Calculated properties

| compound | space group | case | method | result |
|---|---|---|---|---|
| AgPt3Mo4 | Cmm2 | - | rev-vdW-DF2 | density of states within about 0.2 eV of the Fermi energy 0.690 states/eV per atom |
| TiRhCu2 | I4/mmm | - | PBEsol | density of states within about 0.2 eV of the Fermi energy 0.405 states/eV per atom; average electron speed at the Fermi level 4.019 10⁵ m/s; VRH shear modulus G 68.41 GPa; E_VRH 183.6 GPa; second-order elastic constant C11 262.3 GPa; second-order elastic constant C12 191.1 GPa |
| Al3MnTiHf2 | P6mm | -2% uniaxial strain along [11-20] | PBEsol+SOC | density of states within about 0.2 eV of the Fermi energy 0.777 states/eV per atom; largest local magnetic moment (spin contribution) 2.364 Bohr magnetons; largest orbital moment magnitude on any atom 0.026 Bohr magnetons |
| Ga4Cd | C2/m | - | HSE06 | density of states within about 0.2 eV of the Fermi energy 0.297 states/eV per atom |